Relaxed structures from a DFT study of Nb on Zn's site in MgZn7Se8 (F-43m)

They can include metastable forms and reference structures, such as a clean host or a free molecule. Learned potentials proposed many of the starting structures, and made any amorphous part.

A periodic cell (Mg4NbSe32Zn27, charge +3), relaxed in r2SCAN with forces of up to 0.15 eV/Å left:
64
Lattice="0 11.4043 0 -11.4043 0 0 0 0 11.4043" pbc="T T T"
Zn -2.83 2.821 0.006
Zn -8.584 8.572 0.005
Zn -2.826 8.579 -0.001
Se -4.267 1.42 1.42
Se -7.165 4.24 1.428
Se -1.42 4.267 1.414
Se -9.985 7.136 1.42
Se -4.234 7.169 1.43
Se -7.14 9.983 1.414
Se -1.449 9.955 1.445
Se -9.949 1.456 1.455
Zn -5.809 2.744 2.742
Zn -8.661 5.595 2.74
Zn -2.748 5.799 2.742
Zn -5.605 8.656 2.742
Zn -0.011 2.824 2.826
Zn -0.007 8.575 2.824
Zn -8.579 11.395 2.826
Zn -2.829 11.397 2.823
Se -7.167 1.433 4.233
Se -9.971 4.236 4.233
Se -1.437 7.167 4.231
Se -4.237 9.968 4.232
Se -1.426 1.421 4.26
Se -4.286 4.273 4.279
Se -7.129 7.123 4.279
Se -9.982 9.979 4.259
Zn -8.67 2.733 5.587
Zn -2.75 8.654 5.6
Mg -5.698 0 5.695
Nb -5.679 5.722 5.68
Mg 0 5.705 5.695
Zn -0.006 11.397 5.689
Zn -2.744 2.741 5.807
Zn -8.664 8.66 5.806
Se -9.982 1.42 7.134
Se -7.077 4.329 7.074
Se -4.281 7.122 7.128
Se -1.42 9.983 7.132
Se -4.235 1.43 7.165
Se -1.431 4.239 7.16
Se -9.975 7.17 7.165
Se -7.164 9.971 7.159
Zn -0.002 2.824 8.574
Zn -0.013 8.575 8.579
Zn -8.579 11.397 8.572
Zn -2.829 11.389 8.578
Zn -5.588 2.733 8.667
Zn -2.745 5.593 8.657
Zn -8.67 5.816 8.664
Zn -5.81 8.658 8.657
Se -1.459 1.454 9.944
Se -9.95 9.946 9.945
Se -7.141 1.422 9.974
Se -4.236 4.235 9.969
Se -9.979 4.263 9.974
Se -1.426 7.138 9.978
Se -7.169 7.167 9.968
Se -4.267 9.978 9.979
Mg -11.399 0.005 11.396
Zn -8.578 2.825 11.401
Mg -5.699 5.705 11.401
Zn -0.003 5.705 11.398
Zn -5.7 11.399 11.402

A periodic cell (Mg4NbSe32Zn27, charge +1, atomic moments summing to 1.5 μB), relaxed in r2SCAN with forces of up to 0.24 eV/Å left:
64
Lattice="0 11.4043 0 -11.4043 0 0 0 0 11.4043" pbc="T T T"
Zn -8.566 2.838 0.001
Zn -2.842 8.562 0.004
Se -4.267 1.414 1.413
Se -7.164 4.24 1.445
Se -1.414 4.268 1.407
Se -9.989 7.136 1.412
Se -7.136 9.989 1.406
Se -1.453 9.952 1.444
Se -9.947 1.457 1.453
Se -4.238 7.167 1.45
Zn -5.74 2.795 2.797
Zn -0.003 2.835 2.837
Zn -8.609 5.665 2.797
Zn -2.801 5.729 2.797
Zn -5.676 8.604 2.798
Zn -0.014 8.562 2.833
Zn -8.571 11.398 2.834
Zn -2.842 11.39 2.834
Se -7.171 1.446 4.232
Se -9.955 4.234 4.234
Se -4.213 4.207 4.21
Se -7.197 7.192 4.21
Se -1.454 7.166 4.235
Se -4.237 9.95 4.236
Se -1.42 1.414 4.262
Se -9.991 9.983 4.261
Zn -11.402 0.002 5.695
Mg -5.699 0.003 5.696
Zn -8.602 2.8 5.67
Zn -2.801 2.795 5.736
Mg -11.402 5.705 5.696
Nb -5.686 5.718 5.685
Zn -8.609 8.603 5.736
Zn -2.799 8.605 5.675
Se -9.984 1.418 7.135
Se -1.411 9.993 7.133
Se -4.239 1.45 7.165
Se -7.175 4.229 7.171
Se -1.449 4.242 7.159
Se -9.954 7.165 7.165
Se -4.211 7.192 7.194
Se -7.162 9.954 7.158
Zn -5.674 2.801 8.6
Zn -0.008 2.837 8.559
Zn -8.603 5.729 8.599
Zn -2.799 5.665 8.605
Zn -5.738 8.604 8.605
Zn -0.001 8.561 8.562
Zn -8.566 11.394 8.559
Zn -2.843 11.402 8.562
Se -1.458 1.455 9.942
Se -7.168 7.165 9.95
Se -9.949 9.946 9.943
Se -7.141 1.418 9.979
Se -4.238 4.236 9.951
Se -9.985 4.263 9.979
Se -1.417 7.138 9.985
Se -4.266 9.987 9.985
Mg -11.4 0.005 11.396
Zn -5.702 0.002 11.395
Zn -2.842 2.834 11.399
Zn -11.402 5.701 11.395
Mg -5.699 5.705 11.399
Zn -8.568 8.56 11.398

A periodic cell (Mg4NbSe32Zn27, charge -1), relaxed in r2SCAN with forces of up to 0.23 eV/Å left:
64
Lattice="0 11.4043 0 -11.4043 0 0 0 0 11.4043" pbc="T T T"
Zn -8.543 2.859 0.012
Zn -0.015 5.702 0.006
Zn -2.851 8.556 0.003
Zn -5.701 11.389 0.011
Se -4.267 1.404 1.4
Se -1.417 4.249 1.406
Se -10.002 7.137 1.399
Se -7.158 9.986 1.405
Se -1.457 9.951 1.449
Se -9.945 1.463 1.452
Se -7.158 4.247 1.456
Se -4.238 7.168 1.451
Zn -5.662 2.847 2.827
Zn -8.564 5.739 2.827
Zn -2.832 5.687 2.827
Zn -5.723 8.573 2.829
Zn -0.015 8.551 2.843
Zn -2.858 11.39 2.847
Zn -8.561 0.007 2.853
Zn -11.401 2.846 2.858
Se -7.16 1.464 4.228
Se -9.942 4.243 4.231
Se -4.237 4.255 4.234
Se -7.151 7.163 4.233
Se -1.457 7.164 4.237
Se -4.243 9.946 4.238
Se -1.412 1.401 4.26
Se -10.001 9.992 4.257
Mg -5.699 0.008 5.699
Zn -8.586 2.816 5.711
Zn -2.827 2.852 5.658
Mg -11.398 5.705 5.699
Nb -5.711 5.69 5.715
Zn -8.551 8.575 5.657
Zn -2.83 8.575 5.719
Zn -0.018 11.383 5.688
Se -10.008 1.391 7.135
Se -4.233 7.168 7.148
Se -4.234 1.471 7.154
Se -7.204 4.199 7.204
Se -1.456 4.248 7.157
Se -9.932 7.169 7.154
Se -7.153 9.945 7.155
Se -1.412 9.991 7.156
Zn -0.017 2.851 8.542
Zn -11.392 8.538 8.549
Zn -8.544 11.382 8.54
Zn -2.868 0.007 8.55
Zn -5.711 2.817 8.587
Zn -8.587 5.691 8.586
Zn -2.826 5.745 8.554
Zn -5.657 8.575 8.552
Se -1.461 1.455 9.94
Se -4.234 4.25 9.932
Se -7.152 7.17 9.93
Se -9.946 9.945 9.939
Se -7.142 1.397 10.002
Se -10.006 4.259 10.001
Se -1.405 7.14 9.997
Se -4.267 9.998 9.997
Mg -11.402 0.002 11.399
Zn -2.864 2.847 11.386
Mg -5.699 5.706 11.397
Zn -8.557 8.536 11.382

A periodic cell (Mg4NbSe32Zn27, atomic moments summing to 0.8 μB), relaxed in r2SCAN with forces of up to 0.17 eV/Å left:
64
Lattice="0 11.4043 0 -11.4043 0 0 0 0 11.4043" pbc="T T T"
Zn -8.551 2.854 0.001
Zn -0.002 5.701 0.01
Zn -5.704 11.4 0.004
Se -4.264 1.409 1.409
Se -9.949 1.466 1.445
Se -1.423 4.268 1.419
Se -9.982 7.139 1.414
Se -1.452 9.944 1.439
Se -7.142 9.987 1.417
Se -7.155 4.244 1.451
Se -4.237 7.167 1.451
Zn -8.57 0.009 2.838
Zn -5.7 2.819 2.817
Zn -0.001 2.841 2.847
Zn -8.585 5.684 2.816
Zn -2.83 5.709 2.829
Zn -5.698 8.582 2.824
Zn -0.008 8.559 2.841
Zn -2.841 11.387 2.834
Se -7.169 1.455 4.231
Se -9.949 4.234 4.239
Se -4.231 4.216 4.228
Se -7.189 7.178 4.211
Se -1.454 7.168 4.236
Se -4.236 9.954 4.237
Se -1.409 1.401 4.256
Se -9.996 9.996 4.256
Mg -5.701 0.006 5.697
Zn -8.59 2.809 5.703
Zn -2.813 2.821 5.683
Mg -11.401 5.706 5.697
Nb -5.693 5.718 5.721
Zn -8.58 8.59 5.681
Zn -2.819 8.586 5.697
Zn -0.005 11.395 5.693
Se -9.999 1.403 7.137
Se -1.412 9.996 7.137
Se -4.237 1.463 7.156
Se -7.194 4.21 7.188
Se -1.454 4.245 7.155
Se -9.938 7.165 7.154
Se -4.202 7.191 7.192
Se -7.159 9.951 7.157
Zn -2.855 0.006 8.547
Zn -0.016 2.844 8.547
Zn -11.402 8.546 8.539
Zn -8.561 11.384 8.549
Zn -5.699 2.81 8.586
Zn -8.591 5.711 8.587
Zn -2.812 5.689 8.584
Zn -5.701 8.589 8.581
Se -1.462 1.456 9.941
Se -4.24 4.24 9.942
Se -7.161 7.166 9.94
Se -9.956 9.94 9.938
Se -7.142 1.404 9.988
Se -9.998 4.267 9.986
Se -1.407 7.134 9.986
Se -4.269 10 9.988
Mg -11.403 0.003 11.395
Zn -2.853 2.844 11.398
Mg -5.699 5.706 11.396
Zn -8.558 8.556 11.392
Zn -2.85 8.556 11.397

A periodic cell (Mg4NbSe32Zn27, charge +2, atomic moments summing to 0.8 μB), relaxed in r2SCAN with forces of up to 0.18 eV/Å left:
64
Lattice="0 11.4043 0 -11.4043 0 0 0 0 11.4043" pbc="T T T"
Zn -2.836 2.822 0.008
Zn -8.582 8.567 0.003
Se -4.277 1.416 1.419
Se -7.165 4.236 1.433
Se -1.417 4.267 1.412
Se -9.99 7.129 1.418
Se -4.234 7.17 1.437
Se -7.139 9.987 1.409
Se -1.451 9.954 1.447
Se -9.947 1.457 1.454
Zn -5.768 2.784 2.783
Zn -0.008 2.83 2.832
Zn -8.626 5.629 2.773
Zn -2.791 5.749 2.772
Zn -5.655 8.617 2.772
Zn -0.019 8.557 2.829
Zn -8.573 11.396 2.831
Zn -2.848 11.387 2.828
Se -7.167 1.441 4.234
Se -9.961 4.234 4.236
Se -4.263 4.253 4.229
Se -7.145 7.14 4.22
Se -1.459 7.157 4.235
Se -4.246 9.948 4.235
Se -1.432 1.417 4.258
Se -9.986 9.972 4.256
Zn -8.637 2.761 5.627
Zn -2.791 8.614 5.639
Mg -5.699 0.002 5.695
Nb -5.679 5.723 5.681
Mg 0 5.704 5.694
Zn -0.011 11.391 5.688
Zn -2.781 2.762 5.775
Zn -8.633 8.619 5.764
Se -9.987 1.416 7.133
Se -7.113 4.285 7.141
Se -1.428 9.974 7.131
Se -4.24 1.439 7.168
Se -1.449 4.24 7.153
Se -4.267 7.137 7.194
Se -9.959 7.161 7.16
Se -7.164 9.954 7.151
Zn -5.645 2.786 8.614
Zn -0.014 2.83 8.562
Zn -2.788 5.622 8.631
Zn -8.621 5.756 8.614
Zn -5.779 8.613 8.624
Zn -0.009 8.554 8.565
Zn -8.572 11.389 8.562
Zn -2.847 11.386 8.573
Se -1.463 1.45 9.941
Se -9.954 9.942 9.939
Se -7.143 1.425 9.965
Se -4.24 4.226 9.968
Se -9.981 4.26 9.966
Se -1.426 7.13 9.978
Se -7.178 7.162 9.963
Se -4.278 9.975 9.98
Mg -11.4 0.005 11.395
Zn -5.711 0.002 11.391
Zn -8.573 2.83 11.396
Mg -5.699 5.706 11.401
Zn 0.001 5.695 11.39
Zn -2.832 8.572 11.402

A periodic cell (Mg4NbSe32Zn27, charge +3), relaxed in r2SCAN with forces of up to 0.15 eV/Å left:
64
Lattice="0 11.4043 0 -11.4043 0 0 0 0 11.4043" pbc="T T T"
Se -4.31 1.427 1.423
Se -1.433 4.279 1.426
Se -9.982 7.159 1.418
Se -4.241 7.174 1.442
Se -1.454 9.935 1.448
Se -7.127 9.975 1.414
Se -9.934 1.477 1.485
Se -7.155 4.246 1.456
Zn -8.456 5.822 2.742
Zn -2.974 11.284 2.728
Zn -5.714 2.854 2.85
Nb -0.003 2.879 2.83
Zn -5.702 8.55 2.846
Zn -0.028 8.544 2.848
Zn -2.966 5.809 2.958
Zn -8.455 11.278 2.963
Se -7.159 1.464 4.239
Se -1.38 1.467 4.235
Se -9.933 4.218 4.223
Se -1.461 7.171 4.248
Se -4.31 4.28 4.277
Se -7.126 7.135 4.283
Se -9.985 9.942 4.276
Se -4.241 9.937 4.256
Zn -5.713 5.726 5.727
Mg -0.043 5.757 5.75
Zn -8.533 8.545 5.734
Zn -2.868 8.539 5.728
Mg -5.699 11.397 5.708
Zn -8.456 2.741 5.828
Zn -2.972 2.972 5.82
Zn -11.288 11.286 5.82
Se -7.128 4.288 7.13
Se -4.287 7.134 7.132
Se -1.436 9.975 7.131
Se -9.985 1.426 7.164
Se -4.24 1.446 7.168
Se -1.454 4.254 7.17
Se -9.931 7.159 7.16
Se -7.155 9.948 7.158
Zn -2.864 5.727 8.541
Zn -5.702 2.856 8.553
Zn -0.028 2.857 8.562
Zn -8.534 5.732 8.553
Zn -11.384 8.553 8.551
Zn -5.711 8.556 8.551
Zn -8.534 11.372 8.56
Zn -2.868 11.377 8.566
Se -1.462 1.455 9.934
Se -9.981 4.285 9.948
Se -4.242 4.259 9.931
Se -7.153 7.166 9.941
Se -9.931 9.945 9.947
Se -7.125 1.419 9.97
Se -1.432 7.14 9.964
Se -4.287 9.974 9.973
Zn -2.967 2.744 11.297
Zn -8.454 2.96 11.283
Zn -11.306 5.813 11.294
Mg -0.044 11.354 11.348
Mg -5.699 5.716 11.39
Zn -8.534 8.552 11.375
Zn -2.864 8.563 11.378
Zn -5.713 11.379 11.381

A periodic cell (Mg4NbSe32Zn27, charge +1, atomic moments summing to 1.5 μB), relaxed in r2SCAN with forces of up to 0.26 eV/Å left:
64
Lattice="0 11.4043 0 -11.4043 0 0 0 0 11.4043" pbc="T T T"
Se -9.871 1.4 1.401
Se -4.293 1.421 1.422
Se -1.5 4.346 1.356
Se -9.978 7.142 1.42
Se -4.248 7.179 1.449
Se -7.121 9.969 1.413
Se -7.154 4.25 1.452
Se -1.46 9.944 1.456
Nb -0.002 2.866 2.836
Zn -8.499 5.763 2.814
Zn -5.7 8.558 2.849
Zn -2.903 11.357 2.819
Zn -5.711 2.851 2.851
Zn -2.913 5.749 2.887
Zn -0.013 8.552 2.851
Zn -8.505 11.34 2.892
Se -7.16 1.458 4.244
Se -1.465 7.166 4.242
Se -1.481 1.375 4.326
Se -9.871 4.301 4.302
Se -4.293 4.279 4.281
Se -7.118 7.145 4.283
Se -4.244 9.934 4.253
Se -9.979 9.964 4.282
Zn -2.902 2.882 5.75
Zn -5.704 5.716 5.714
Mg -0.021 5.744 5.738
Zn -2.861 8.542 5.717
Zn -8.543 8.556 5.722
Mg -5.695 11.403 5.703
Zn -8.504 2.81 5.766
Zn -11.377 11.356 5.75
Se -9.979 1.42 7.142
Se -7.121 4.289 7.137
Se -4.282 7.133 7.133
Se -1.435 9.972 7.134
Se -4.244 1.449 7.172
Se -1.46 4.246 7.162
Se -9.933 7.17 7.167
Se -7.152 9.949 7.157
Zn -5.7 2.853 8.547
Zn -2.855 5.712 8.543
Zn -11.394 8.558 8.547
Zn -0.012 2.85 8.554
Zn -8.546 5.72 8.559
Zn -5.71 8.556 8.55
Zn -8.542 11.384 8.55
Zn -2.861 11.389 8.564
Se -1.466 1.46 9.94
Se -4.248 4.253 9.926
Se -7.154 7.165 9.941
Se -9.934 9.939 9.935
Se -7.118 1.419 9.961
Se -9.978 4.282 9.964
Se -1.43 7.145 9.961
Se -4.282 9.973 9.974
Zn -8.499 2.888 11.343
Zn -2.913 2.815 11.356
Mg -5.697 5.712 11.394
Zn -11.376 5.756 11.351
Zn -8.547 8.548 11.386
Zn -2.855 8.562 11.394
Zn -5.705 11.392 11.39
Mg -0.021 11.368 11.362

A periodic cell (Mg4NbSe32Zn27, charge -1), relaxed in r2SCAN with forces of up to 0.23 eV/Å left:
64
Lattice="0 11.4043 0 -11.4043 0 0 0 0 11.4043" pbc="T T T"
Mg -11.396 0.002 -0.001
Zn -2.845 2.886 0.013
Zn -0.033 5.691 0.015
Zn -8.563 8.535 0.006
Zn -2.835 8.559 0.017
Zn -5.705 11.379 0.011
Se -9.853 1.404 1.397
Se -4.283 1.417 1.411
Se -1.421 4.258 1.443
Se -9.992 7.131 1.427
Se -7.101 9.924 1.422
Se -7.137 4.251 1.451
Se -4.238 7.169 1.458
Se -1.451 9.953 1.47
Zn -8.52 5.737 2.844
Zn -2.842 5.689 2.817
Zn -8.493 11.38 2.817
Nb -11.38 2.803 2.896
Zn -5.689 2.848 2.855
Zn -5.698 8.519 2.864
Zn -11.4 8.559 2.872
Zn -2.903 11.372 2.858
Se -1.455 7.154 4.242
Se -7.141 1.452 4.25
Se -9.856 4.303 4.295
Se -4.282 4.291 4.286
Se -7.123 7.139 4.311
Se -4.255 9.901 4.268
Se -9.97 10.003 4.271
Se -1.522 1.348 4.353
Zn -2.902 2.843 5.733
Zn -8.495 2.886 5.724
Mg -11.396 5.703 5.7
Zn -5.704 5.692 5.728
Zn -2.832 8.53 5.714
Zn -8.579 8.568 5.704
Mg -5.692 11.399 5.707
Zn -0.015 11.373 5.734
Se -9.972 1.433 7.104
Se -4.267 7.126 7.14
Se -4.255 1.435 7.206
Se -1.451 4.231 7.154
Se -7.101 4.28 7.181
Se -9.943 7.159 7.173
Se -7.167 9.942 7.163
Se -1.42 9.946 7.161
Zn -8.578 -0.001 8.536
Zn -2.836 5.686 8.546
Zn -11.401 2.831 8.55
Zn -5.698 2.838 8.587
Zn -8.56 5.695 8.574
Zn -11.396 8.524 8.582
Zn -5.706 8.549 8.558
Zn -2.833 11.392 8.577
Se -4.239 4.246 9.936
Se -7.162 7.159 9.949
Se -9.943 9.935 9.945
Se -7.124 1.392 9.967
Se -1.457 1.46 9.953
Se -9.992 4.278 9.978
Se -1.439 7.121 9.985
Se -4.266 9.966 9.982
Zn -8.519 2.86 11.369
Mg -5.683 5.707 11.4

A periodic cell (Mg4NbSe32Zn27, charge -1, atomic moments summing to 1.5 μB), relaxed in r2SCAN:
64
Lattice="0 11.4043 0 -11.4043 0 0 0 0 11.4043" pbc="T T T"
Mg -11.381 0.025 0.007
Se -4.27 1.443 1.401
Se -9.908 1.496 1.442
Se -7.142 4.257 1.445
Se -1.412 4.304 1.397
Se -9.964 7.137 1.41
Se -4.244 7.18 1.442
Se -1.44 9.948 1.444
Se -7.113 9.977 1.411
Zn -8.53 0.01 2.822
Zn -5.694 2.867 2.834
Zn -8.524 5.724 2.831
Zn -2.845 5.72 2.819
Zn -11.384 8.553 2.838
Zn -2.907 11.352 2.793
Zn -5.731 8.525 2.851
Nb -0.224 2.648 3.048
Se -7.143 1.466 4.235
Se -9.911 4.255 4.204
Se -1.445 7.163 4.23
Se -4.272 9.907 4.233
Se -4.272 4.302 4.258
Se -7.13 7.133 4.287
Se -9.961 9.993 4.258
Se -1.68 1.186 4.524
Mg -5.685 0.006 5.696
Zn -8.531 2.878 5.69
Mg -11.381 5.693 5.676
Zn -5.69 5.723 5.694
Zn -8.539 8.575 5.689
Zn -2.838 8.553 5.693
Zn -2.909 2.918 5.76
Zn -11.36 11.346 5.763
Se -9.959 1.445 7.115
Se -7.113 4.29 7.127
Se -4.27 7.141 7.121
Se -9.945 7.175 7.144
Se -4.272 1.47 7.198
Se -1.438 4.262 7.162
Se -1.42 9.943 7.162
Se -7.151 9.955 7.15
Zn -8.537 0.012 8.531
Zn -8.56 5.714 8.534
Zn -2.839 5.724 8.536
Zn -5.702 8.561 8.545
Zn -2.838 0.007 8.552
Zn -11.383 2.864 8.555
Zn -5.731 2.851 8.58
Zn -11.402 8.525 8.579
Se -1.445 1.471 9.942
Se -4.244 4.259 9.925
Se -7.163 7.17 9.935
Se -9.944 9.961 9.93
Se -7.128 1.414 9.973
Se -9.963 4.293 9.969
Se -1.435 7.131 9.976
Se -4.269 9.985 9.965
Zn -5.688 0.008 11.384
Zn -8.522 2.871 11.38
Zn -2.845 2.882 11.385
Zn -11.393 5.724 11.383
Mg -5.695 5.713 11.393
Zn -8.56 8.571 11.391
Zn -2.838 8.572 11.385

A periodic cell (Mg4NbSe32Zn27, charge -3), relaxed in r2SCAN with forces of up to 0.19 eV/Å left:
64
Lattice="0 11.4043 0 -11.4043 0 0 0 0 11.4043" pbc="T T T"
Zn -8.543 2.816 0.007
Zn -0.099 5.654 0.041
Zn -8.608 8.569 0.025
Mg -0.07 0.118 0.176
Se -4.39 1.499 1.286
Se -9.994 7.098 1.43
Se -1.489 9.827 1.407
Se -7.088 9.907 1.423
Se -9.82 1.427 1.502
Se -1.45 4.213 1.47
Se -7.175 4.259 1.479
Se -4.291 7.13 1.457
Zn -2.089 0.894 1.986
Zn -5.717 2.829 2.845
Zn -2.824 5.7 2.808
Zn -0.031 8.541 2.827
Zn -8.452 11.372 2.837
Zn -8.589 5.69 2.884
Zn -5.658 8.552 2.942
Nb -0.334 2.444 3.026
Se -4.182 9.989 4.139
Se -9.978 4.168 4.206
Se -7.108 1.417 4.285
Se -4.294 4.284 4.263
Se -7.142 7.105 4.291
Se -1.467 7.148 4.259
Se -9.951 9.952 4.254
Se -1.701 1.153 4.647
Mg -11.393 5.66 5.648
Zn -2.921 8.605 5.626
Zn -8.526 2.878 5.654
Zn -5.72 5.678 5.689
Zn -8.57 8.526 5.692
Mg -5.617 11.314 5.671
Zn -2.884 2.932 5.763
Zn -11.31 11.372 5.754
Se -7.139 4.276 7.14
Se -4.301 7.142 7.088
Se -1.416 9.915 7.137
Se -9.922 1.434 7.155
Se -4.29 1.455 7.196
Se -1.444 4.278 7.199
Se -9.971 7.141 7.165
Se -7.179 9.933 7.152
Zn -2.881 5.738 8.517
Zn -5.735 8.528 8.543
Zn -2.842 11.379 8.516
Zn -5.756 2.822 8.564
Zn 0 2.823 8.568
Zn -8.592 5.669 8.564
Zn -0.018 8.531 8.599
Zn -8.582 11.361 8.584
Se -1.492 1.45 9.912
Se -4.318 4.299 9.868
Se -7.218 7.168 9.945
Se -4.286 9.944 9.947
Se -7.146 1.374 9.964
Se -9.995 4.256 10.006
Se -1.473 7.1 9.959
Se -10.022 9.982 10.003
Zn -2.88 2.962 11.337
Mg -5.747 5.704 11.401
Zn -2.875 8.504 11.389
Zn -5.719 11.361 11.372

A periodic cell (Mg4NbSe32Zn27, charge -3, atomic moments summing to 2.6 μB), relaxed in r2SCAN:
64
Lattice="0 11.4043 0 -11.4043 0 0 0 0 11.4043" pbc="T T T"
Zn -8.607 8.584 0.022
Zn -5.731 11.373 0.006
Mg -0.096 0.141 0.2
Se -1.448 4.331 1.318
Se -9.731 1.464 1.391
Se -4.363 1.452 1.356
Se -1.468 9.781 1.406
Se -7.114 9.925 1.448
Se -7.128 4.272 1.493
Se -9.966 7.107 1.451
Se -4.29 7.126 1.486
Zn -2.059 0.751 2.09
Nb -0.263 2.52 2.812
Zn -2.83 5.674 2.826
Zn -5.684 2.831 2.873
Zn -8.578 5.66 2.892
Zn -0.018 8.525 2.865
Zn -8.503 11.385 2.868
Zn -5.665 8.568 2.953
Se -4.168 9.999 4.134
Se -9.983 4.192 4.225
Se -7.14 1.451 4.291
Se -4.245 4.256 4.296
Se -7.151 7.117 4.293
Se -1.467 7.127 4.268
Se -9.999 9.995 4.282
Se -1.622 1.236 4.642
Zn -2.931 8.594 5.625
Mg -5.627 11.33 5.649
Zn -8.58 2.873 5.694
Mg -11.377 5.674 5.691
Zn -5.689 5.696 5.676
Zn -8.564 8.576 5.689
Zn -2.861 2.884 5.833
Zn -11.379 11.376 5.83
Se -7.136 4.29 7.119
Se -4.294 7.137 7.109
Se -9.942 1.431 7.174
Se -4.303 1.437 7.203
Se -1.435 4.283 7.21
Se -9.962 7.187 7.167
Se -1.456 9.911 7.163
Se -7.174 9.964 7.152
Zn -5.74 2.842 8.543
Zn -8.578 5.707 8.541
Zn -2.875 5.729 8.534
Zn -5.725 8.559 8.53
Zn -11.391 2.845 8.579
Zn -0.013 8.575 8.602
Zn -8.573 11.375 8.595
Zn -2.873 11.371 8.553
Se -1.488 1.457 9.906
Se -4.296 4.278 9.898
Se -7.201 7.187 9.943
Se -7.113 1.403 9.953
Se -9.953 4.28 9.991
Se -1.44 7.111 9.952
Se -4.296 9.941 9.99
Se -10.022 10.01 10.018
Zn -8.443 2.895 11.37
Zn -2.893 2.868 11.376
Zn -11.39 5.734 11.385
Mg -5.73 5.719 11.393
Zn -2.884 8.47 11.401

A periodic cell (Mg4NbSe32Zn27, charge -2, atomic moments summing to 2 μB), relaxed in r2SCAN:
64
Lattice="0 11.4043 0 -11.4043 0 0 0 0 11.4043" pbc="T T T"
Zn -8.601 8.565 0.02
Zn -5.739 11.37 0.003
Mg -0.079 0.104 0.156
Se -4.38 1.462 1.345
Se -1.458 4.323 1.331
Se -9.758 1.447 1.381
Se -9.974 7.099 1.443
Se -1.463 9.785 1.394
Se -7.117 9.916 1.444
Se -7.15 4.265 1.484
Se -4.298 7.13 1.475
Zn -2.075 0.755 2.059
Nb -0.272 2.503 2.813
Zn -2.843 5.686 2.817
Zn -8.512 11.381 2.849
Zn -5.716 2.822 2.87
Zn -8.591 5.653 2.896
Zn -0.032 8.517 2.859
Zn -5.663 8.563 2.953
Se -4.168 9.996 4.129
Se -9.991 4.174 4.221
Se -7.152 1.435 4.286
Se -4.265 4.258 4.288
Se -7.156 7.112 4.288
Se -1.476 7.125 4.265
Se -9.997 9.984 4.279
Se -1.635 1.235 4.634
Zn -2.943 8.59 5.623
Mg -5.631 11.32 5.642
Zn -8.586 2.858 5.684
Mg -11.383 5.665 5.679
Zn -5.721 5.682 5.685
Zn -8.578 8.545 5.703
Zn -2.879 2.876 5.832
Zn -11.393 11.376 5.82
Se -7.147 4.269 7.123
Se -4.304 7.127 7.104
Se -7.175 9.948 7.147
Se -9.948 1.423 7.172
Se -4.314 1.429 7.198
Se -1.445 4.281 7.202
Se -9.97 7.161 7.168
Se -1.454 9.899 7.154
Zn -5.74 2.828 8.55
Zn -8.581 5.688 8.543
Zn -2.881 5.722 8.534
Zn -5.736 8.537 8.537
Zn -2.867 11.372 8.531
Zn -0.018 2.826 8.569
Zn -0.016 8.554 8.595
Zn -8.571 11.367 8.588
Se -7.124 1.396 9.95
Se -1.497 1.444 9.909
Se -4.299 4.272 9.894
Se -1.451 7.11 9.948
Se -7.204 7.165 9.944
Se -9.977 4.269 9.983
Se -4.301 9.945 9.973
Se -10.011 9.983 10
Zn -8.47 2.878 11.37
Zn -2.896 2.871 11.374
Mg -5.73 5.705 11.397
Zn -0.016 5.725 11.389
Zn -2.89 8.477 11.397

A periodic cell (Mg4NbSe32Zn27, atomic moments summing to 2.1 μB), relaxed in r2SCAN:
64
Lattice="0 11.4043 0 -11.4043 0 0 0 0 11.4043" pbc="T T T"
Mg -11.38 0.02 0
Se -4.271 1.441 1.411
Se -9.889 1.486 1.423
Se -7.139 4.262 1.44
Se -1.423 4.319 1.383
Se -9.964 7.143 1.41
Se -4.241 7.183 1.442
Se -7.113 9.981 1.409
Se -1.445 9.958 1.451
Zn -8.529 0.004 2.824
Zn -5.709 2.859 2.842
Zn -8.52 5.73 2.827
Zn -2.857 5.721 2.822
Zn -5.725 8.533 2.84
Zn -11.398 8.551 2.845
Zn -2.931 11.334 2.818
Nb -0.17 2.696 3.004
Se -7.152 1.464 4.238
Se -9.89 4.277 4.216
Se -1.449 7.157 4.23
Se -4.277 9.898 4.248
Se -4.271 4.29 4.262
Se -7.123 7.139 4.278
Se -9.966 9.992 4.26
Se -1.651 1.214 4.49
Mg -5.69 0.007 5.695
Zn -8.529 2.877 5.699
Mg -11.38 5.7 5.681
Zn -5.692 5.719 5.692
Zn -2.84 8.537 5.697
Zn -8.542 8.572 5.694
Zn -2.931 2.885 5.775
Zn -11.374 11.336 5.771
Se -9.965 1.441 7.116
Se -7.113 4.293 7.124
Se -4.273 7.136 7.126
Se -9.94 7.175 7.144
Se -4.276 1.453 7.209
Se -1.444 4.252 7.15
Se -1.428 9.942 7.163
Se -7.151 9.954 7.151
Zn -8.54 0.006 8.536
Zn -8.554 5.72 8.532
Zn -2.837 5.716 8.538
Zn -2.839 0.001 8.57
Zn -11.397 2.856 8.557
Zn -5.724 2.863 8.572
Zn -11.388 8.535 8.57
Zn -5.712 8.555 8.55
Se -1.45 1.47 9.949
Se -4.241 4.26 9.923
Se -7.164 7.167 9.938
Se -9.939 9.961 9.93
Se -7.121 1.424 9.967
Se -9.964 4.293 9.963
Se -1.425 7.138 9.969
Se -4.273 9.979 9.971
Zn -5.691 0.008 11.387
Zn -8.519 2.876 11.375
Zn -2.856 2.88 11.384
Zn -11.391 5.725 11.381
Mg -5.687 5.717 11.389
Zn -8.553 8.572 11.386
Zn -2.837 8.569 11.392
